DFT results

According to HSE06, Al₂GaN₃(111) (Cm) (Al₃N₃-terminated, with Ga₂AlN₃ beneath, from the bulk band edges) has an IP of 6.59 eV.

According to r²SCAN, IrLa₂Mg₄Pd(100) (Amm2) (terminated by half a plane of Mg, with Mg and LaIr beneath and, on the other side, terminated by half a plane of Mg, with LaPd beneath) has a mean E_surf of 0.99 J/m² and a mean direction-averaged surface stress (tensile positive) of 0.9 N/m.

According to r²SCAN, the (010) surface of Sr5Zr3F22 (P21212) (ending in F (out of 4 F) over SrZrF, 3 F (out of 4 F), 5 F, F, Sr3Zr, F, 5 F, 4 F, SrZrF, SrZrF, 4 F and 5 F) has a surface formation energy of 0.61 J/m².

At the r2SCAN with HSE06 band edges level, N vacancy in GaAl3N4 (Cm) (site 2a at 0.44 0 0.76, in the growth that favours it most) shows a defect formation energy at mid-gap of 2.37 eV.

At the DD-RSH-CAM level, Na substituting for Hf (NaHf) in o-HfO₂ (Pca2₁) (remark: further charges may be stable) shows a (0/+) charge transition level above the VBM of 1.56 eV, a (0/+) charge transition level below the CBM of 5.63 eV, a (-/0) charge transition level above the VBM of 1.82 eV, a (-/0) charge transition level below the CBM of 5.36 eV, a (3-/-) charge transition level above the VBM of 2.22 eV and a (3-/-) charge transition level below the CBM of 4.97 eV.

According to r2SCAN with HSE06 band edges, interstitial H in BaZn2(AsO4)2 (P21/c) has a 300 K emission peak width (FWHM) for capture of a VBM hole by the -1 charge state of 0.72 eV.

At the r2SCAN+rVV10 level, PuBr3-type Cl₃Dy(021) (Cl-terminated, with Dy beneath) (remark: 4f levels left out) shows a half the trace of the surface stress tensor (tensile positive) of 0.5 N/m.

According to r2SCAN with HSE06 band edges, interstitial As (Asᵢ) in GaInO₄Zn (R3m) has a 0–0 transition energy for hole capture starting from charge state +1 of 2.16 eV, a lattice relaxation energy for hole capture by the +1 charge state of 0.87 eV, a mean phonon energy of the q → q + 1 hole-capture transition with q = +1 of 53 meV, a lower-bound Huang-Rhys factor for capture of a hole by the defect with charge +1 of 16.4, a classical barrier ΔE_b for non-radiative hole capture in the +1 charge state of 0.48 eV and a luminescence band maximum for radiative capture of a hole by the defect with charge +1 of 1.29 eV.

At the r²SCAN level, the (103) surface of SrAg2Sn2 (I4/mmm) (ending in Ag over Sn) shows a half the trace of the surface stress tensor (tensile positive) of -0.3 N/m.

At the r²SCAN level, a neutral Pd vacancy in MnPd2 (Pnma) (site 4c at 0.1 0.25 0.76, Pd-rich) shows a formation energy before geometry optimization of 1.70 eV and a change in total magnetization of 0.2 μB.

At the r2SCAN+rVV10 with HSE06 band edges level, S vacancy in Bi2OS2 (P4/nmm) (site 2c at 0.25 0.25 0.81) shows a no. of unpaired e⁻ (charge +2) of 0.00, a no. of unpaired e⁻ (charge +1) of 1 and a no. of unpaired e⁻ (charge 0) of 0.00.

At the r2SCAN with HSE06 band edges level, a S monovacancy (VS) in Ag₂BeS₄Si (I4̄) (remark: further charges may be stable) shows a (0/2+) charge transition level above the VBM of 0.74 eV, a (0/2+) charge transition level below the CBM of 2.64 eV, a (-/0) charge transition level above the VBM of 2.81 eV, a (-/0) charge transition level below the CBM of 0.57 eV, a (2-/-) charge transition level above the VBM of 3.07 eV and a (2-/-) charge transition level below the CBM of 0.31 eV.